First-principles data

1. PtCo3Ge2Si2 (space group Pm), uniaxial strain ∥ [001]: +1%: TPSS theoretical electronic band gap 0.00 eV
2. titanium oxide (TiO2) (space group P4_12_12), pressure: 4.5 GPa: MACE-MPA-0 (machine-learned potential) ΔH relative to Fd-3m -185.8 meV/atom
3. Nb-W compound NbW (space group Pm-3m): DFT-PBE bulk modulus 234 GPa
4. Mg2AgCd (space group Fm-3m), +2% uniaxial strain along [111]: DFT-PBEsol density of states within about 0.2 eV of the Fermi energy 0.278 states/eV per atom, average Fermi velocity 12.54 10⁵ m/s, energy relative to the unstrained structure 2.396 meV/atom, axial stress under uniaxial loading (tensile positive) 2.212 GPa
5. ordered Cd0.5Zn0.5S (space group P-4m2): hybrid DFT (HSE06) theoretical electronic band gap 2.47 eV
6. LiMoPO5 (space group Pnma), +1% isotropic strain within the (100) plane: DFT (LDA) density of states within about 0.4 eV of the Fermi energy 0.277 states/eV per atom, near-E_F spin polarization 10.54 %, largest single-site spin moment (m_max) 0.728 μ_B, energy relative to the unstrained structure 2.120 meV/atom, average in-plane normal stress (+ tensile, − compressive) 2.954 GPa
7. yttrium mercury chromium oxide (YHgCr3O8) (space group P6_3mc): PBE+U length of lattice vector a 6.068 Å, unit-cell edge length c 10.37 Å
8. ordered PtSi0.25Ge0.75 (space group Pm), -3.6% isotropic strain within the (001) plane: DFT-PBE d_max from Si to its first coordination shell 2.602 Å, strain perpendicular to the (001) plane 6.124 %
9. GeSc2Se2Te2, nanosheet: PW91 (remark: doubtful) ionization energy 5.39 eV
10. Ba8Bi4OH2 (space group I4/mmm): DFT-PBEsol ΔH_f -1.16 eV/atom
11. HfSnO4 (space group P-4m2): SCAN atomic volume 11.2 Å3/atom
12. Y2FeAlO6 (space group Fm-3m): DFT-PBE mass per unit volume 5.735 g/cm3, average nearest-neighbour interatomic distance 2.007 Å, length of lattice vector a 7.447 Å, mean distance d_avg of the 12 nearest atoms from the Y site 2.633 Å
13. ordered W0.5Mo0.5 (space group R3), uniaxial strain ∥ [1-100]: -0.5%: PET-OMat-S (machine-learned potential) atomic volume 16.2 Å3/atom
14. ordered InP0.375As0.625 (space group Amm2), Amm2 configuration, 54% heteroatomic pairs: DFT-PBEsol energy relative to the Amm2 ordering with 42% unlike pairs 0.583 meV/atom
15. rock salt InN (space group Fm-3m): RPBE (remark: doubtful) density of states within about 0.2 eV of the Fermi energy 0.018 states/eV per atom
16. hafnium tungsten molybdenum carbide (Hf2WMo2C5) (space group R-3m), -2% isotropic strain within the (0001) plane: PET-OMat-S (machine-learned potential) energy relative to the unstrained structure 14.23 meV/atom, average in-plane normal stress (+ tensile, − compressive) -10.40 GPa
17. Sn3SiO8 (space group Immm): rSCAN (remark: doubtful: it includes the strain energy of another functional's geometry) ΔH_f -2.12 eV/atom
18. Sr-Tl compound SrTl (space group Pm-3m), +2.4% isotropic strain within the (001) plane: DFT-PBEsol theoretical electronic band gap 0.00 eV
19. tetradymite-type Sb2SeTe2, uniaxial strain ∥ [0001]: +3.6%: DFT (LDA) lowest optical phonon frequency at Γ (imaginary shown as negative) 47.92 1/cm
20. WSi2C3 (space group P3m1): DFT-PBEsol density of states within about 0.2 eV of the Fermi energy 0.265 states/eV per atom
21. Cd2Ga3Al3 (space group P-4m2): PET-MAD-S 1.6 (machine-learned potential) bulk modulus 67 GPa
22. hafnium titanium molybdenum nitride (HfTiMoN3) (space group P3m1): DFT-PBEsol density of states within about 0.2 eV of the Fermi energy 0.479 states/eV per atom
23. Pd3PtGe2Si2 (space group Pm), uniaxial strain ∥ [100]: +0.5%: SevenNet-0 (machine-learned potential) atomic volume 15.9 Å3/atom
24. K2CuSbBr6 (space group Fm-3m): MACE-MPA-0 (machine-learned potential) atomic volume 33.0 Å3/atom